| formula | space group | functional | atomic volume [Å³/atom] |
|---|---|---|---|
| ordered Sn0.5Si0.5O2 | No. 109 | PBE | 10.4 |